Simulation summary

With DFT-r2SCAN, we obtain for lanthanum hafnium nitride (La3HfN4) (space group P2/c) a density of 8.25 g/cm³, an energy above competing phases of 42 meV/atom, a cohesive energy of 6.28 eV/atom and a states at Fermi level of 0.20 per eV per atom.

With r²SCAN+rVV10, we obtain for calcium bismuth oxide (CaBi4O9) (space group P-3) a density of 7.82 g/cm³, an energy above competing phases of 189 meV/atom and a cohesive energy of 4.03 eV/atom.

With DFT-r2SCAN, we obtain for Na3LiMo6Se8 (space group P-1) a density of 5.85 g/cm³, an energy above competing phases of -7 meV/atom and a cohesive energy of 4.14 eV/atom.

With DFT-r2SCAN, we obtain for La4GeN3 (space group P21/m) a density of 6.56 g/cm³, a cohesive energy of 5.59 eV/atom and a states at Fermi level of 0.291 per eV per atom.

With DFT-r2SCAN, we obtain for intermetallic Co8Ir15Zn9 (space group P3m1) a density of 15.37 g/cm³, an energy above competing phases of 49 meV/atom and a states at Fermi level of 0.57 per eV per atom.

Calculations on hafnium oxide (Hf12O23) (space group C2) with DFT-r2SCAN yield a density of 10.50 g/cm³, an energy above competing phases of 71 meV/atom and a cohesive energy of 7.73 eV/atom.

With DFT-r2SCAN, we obtain for strontium ruthenium oxide (Sr4Ru2O9) (space group P321) a density of 5.30 g/cm³, an energy above competing phases of -50 meV/atom and a cohesive energy of 5.34 eV/atom.

Calculations on V9Hg2B16 (space group Immm) with DFT-r2SCAN yield a density of 7.07 g/cm³, an energy above competing phases of 85 meV/atom, a cohesive energy of 5.92 eV/atom and a states at Fermi level of 0.41 per eV per atom.

With DFT-r2SCAN, we obtain for NaSr3LaTi5O15 (space group I-42m) a density of 5.10 g/cm³, an energy above competing phases of 12 meV/atom and a cohesive energy of 6.45 eV/atom.

Calculations on SrCaYBiO6 (space group P-1) with DFT-r2SCAN yield a density of 6.04 g/cm³, an energy above competing phases of 3 meV/atom and a cohesive energy of 5.40 eV/atom.

Calculations on Zr3AsN3 (space group P63/mcm) with DFT-r2SCAN yield a density of 5.69 g/cm³, an energy above competing phases of 99 meV/atom, a cohesive energy of 6.48 eV/atom and a states at Fermi level of 0.20 per eV per atom.

Calculations on KGd(CO3)2 (space group R-3) with DFT-r2SCAN yield a density of 3.65 g/cm³, an energy above competing phases of 30 meV/atom and a cohesive energy of 5.98 eV/atom.

Calculations on PbFe5(HSO4)7(SO4)5 (space group P1) with r²SCAN+U+rVV10 yield a density of 3.08 g/cm³ and an energy above competing phases of 19 meV/atom.

Calculations on intermetallic Ta2MoOs (space group Fm-3m) with DFT-r2SCAN yield a density of 16.60 g/cm³, an energy above competing phases of -85 meV/atom, a cohesive energy of 7.87 eV/atom and a states at Fermi level of 0.25 per eV per atom.

Calculations on pyrochlore Ho2Mn2O7 with r²SCAN+U yield a density of 7.61 g/cm³ and an energy above competing phases of -50 meV/atom.

Calculations on molybdenum rhenium carbide (Mo3ReC2) (space group P-6m2) with DFT-r2SCAN yield a density of 11.45 g/cm³, an energy above competing phases of 141 meV/atom, a cohesive energy of 6.59 eV/atom and a states at Fermi level of 0.55 per eV per atom.

Calculations on Ca3As2S6 (space group P-1) with optB86b-vdW yield a density of 2.94 g/cm³ and an energy above competing phases of 117 meV/atom.

With DFT-r2SCAN, we obtain for intermetallic LaAu2Cd8In (space group I41/amd) a density of 9.79 g/cm³, an energy above competing phases of 23 meV/atom, a cohesive energy of 2.09 eV/atom and a states at Fermi level of 0.23 per eV per atom.

Calculations on LiNiAlBr6 (space group R3) with DFT-r2SCAN yield a density of 4.11 g/cm³, an energy above competing phases of 26 meV/atom and a cohesive energy of 3.16 eV/atom.

Calculations on copper oxide (Cu19O20) (space group P-1) with r²SCAN+U+rVV10 yield a density of 6.24 g/cm³, an energy above competing phases of 33 meV/atom and a states at Fermi level of 0.06 per eV per atom.

Calculations on zinc beryllium telluride (ZnBeTe2) (space group I-42d) with r²SCAN+rVV10 yield a density of 5.46 g/cm³, an energy above competing phases of 6 meV/atom and a cohesive energy of 3.14 eV/atom.

With DFT-r2SCAN, we obtain for WBe3 (space group P-3m1) a density of 8.82 g/cm³, an energy above competing phases of 109 meV/atom, a cohesive energy of 4.98 eV/atom and a states at Fermi level of 0.17 per eV per atom.

With r²SCAN+rVV10, we obtain for Mg4N2S (space group Fd-3m) a density of 2.55 g/cm³, an energy above competing phases of 5 meV/atom and a cohesive energy of 4.01 eV/atom.

Calculations on Nb2Te (space group P4/nmm) with r²SCAN+D4 yield a density of 7.96 g/cm³, an energy above competing phases of 5 meV/atom and a states at Fermi level of 0.75 per eV per atom.

With DFT-r2SCAN, we obtain for RbK6Li5Ba5Zn6GeF36 (space group Cm) a density of 4.48 g/cm³ and a cohesive energy of 4.33 eV/atom.

Calculations on potassium sodium indium antimonide (K2NaInSb2) (space group Ibam) with DFT-r2SCAN yield a density of 3.68 g/cm³, an energy above competing phases of 14 meV/atom and a cohesive energy of 2.33 eV/atom. In experiments on K2NaInSb2 (phase not stated), the density is 3.784 g/cm³ (calculated from X-ray cell).

Calculations on SrMo2O4(AsO4)2 (space group P21/c) with DFT-r2SCAN yield a density of 4.33 g/cm³, an energy above competing phases of 23 meV/atom and a cohesive energy of 5.09 eV/atom.

Calculations on Li2Mo3Se3S (space group P1) with r²SCAN+rVV10 yield a density of 5.85 g/cm³, an energy above competing phases of 5 meV/atom and a cohesive energy of 4.53 eV/atom.

With DFT-r2SCAN, we obtain for B2 ZrOs a density of 13.33 g/cm³, an energy above competing phases of -114 meV/atom, a cohesive energy of 7.53 eV/atom and a states at Fermi level of 0.18 per eV per atom.

With r²SCAN+U, we obtain for Rb2GeTe3O12 (space group P-31m) (non-spin-polarized) a density of 4.63 g/cm³.

With DFT-r2SCAN, we obtain for Ag2SiSeS2 (space group Cmc21) a density of 4.74 g/cm³, an energy above competing phases of 38 meV/atom and a cohesive energy of 3.55 eV/atom.

With DFT-r2SCAN, we obtain for bismuth aluminum oxide (BiAlO4) (space group I41md) a density of 7.38 g/cm³, an energy above competing phases of 97 meV/atom and a cohesive energy of 4.72 eV/atom.